Calculated properties

Compound, Symmetry, Functional, ΔE_f [eV/atom]
Hf5Ge3N, P63/mcm, r2SCAN meta-GGA, -1.06